Computed values

Mg2ScTa (Pmm2), +2.4% biaxial strain in the (001) plane, other dimensions held
functional: DFT (PBEsol)
average nearest-neighbour interatomic distance: 2.953 Å
minimum first-shell distance around Sc: 2.971 Å
longest Sc–X distance (X = first-shell neighbor): 3.231 Å

anatase-type tin dioxide, +3% [001] uniaxial strain
functional: PBE0@PBE
computed E_gap: 4.09 eV
measured: unstrained SnO2 (P42/mnm): band gap 3.47 eV (298 K)

orthorhombic Co4Fe3Pd4Pt (Pmm2), -2.25% biaxial strain parallel to (010)
functional: DFT (PBEsol)
longest Pd–X distance (X = first-shell neighbor): 2.649 Å
ε_⊥ (normal to the (010) plane): 2.645 %

monoclinic As2Ga3P (Cc)
functional: r2SCAN meta-GGA
minimum first-shell distance around P: 2.368 Å
longest P–X distance (X = first-shell neighbor): 2.379 Å

orthorhombic Ag4In2SbSn (Pmm2), at a pressure of 4.5 GPa
functional: PBE+D3
electronic DOS in a window of about ±0.2 eV centered on the Fermi energy: 0.376 states/eV per atom

tetragonal magnesium titanate (P4mm)
functional: DFT-LDA
computed smallest valence-to-conduction band gap at the same k-point: 3.122 eV
measured: MgTiO3 (R-3): band gap 3.7 eV (298 K)

MoGeSi (P4/mmm)
functional: DFT (PBEsol)
lattice constant a: 3.242 Å
unit-cell parameter c: 8.000 Å
mass density: 7.767 g/cm3
average nearest-neighbour interatomic distance: 2.616 Å
minimum first-shell distance around Si: 2.555 Å
longest Si–X distance (X = first-shell neighbor): 2.722 Å

Sn3GeTe3Se (R3m), -3% biaxial strain in the (0001) plane, other dimensions held
functional: r2SCAN meta-GGA
remark: doubtful: the gap is so narrow that the bands may be crossed or inverted
computed smallest valence-to-conduction band gap at the same k-point: 0.086 eV

trigonal MgS6Se2Zn7 (P3m1), +1.5% biaxial strain parallel to (0001)
functional: r2SCAN meta-GGA
mean atomic volume: 21.1 Å^3/atom

LiNbO3-type zinc metagermanate (R3c)
functional: MACE-MPA-0 (machine-learned potential)
mean atomic volume: 9.9 Å^3/atom

cubic Cd3O4Zn (P-43m), -0.5% biaxial strain parallel to (111)
functional: DFT-LDA
mean atomic volume: 14.5 Å^3/atom

monoclinic AlAs7In6 (Cm)
functional: r2SCAN meta-GGA
lattice constant a: 18.62 Å
lattice parameter b: 4.275 Å
unit-cell parameter c: 10.46 Å
mass density: 5.333 g/cm3
average nearest-neighbour interatomic distance: 2.589 Å
cell angle beta (conventional cell): 112.0 degrees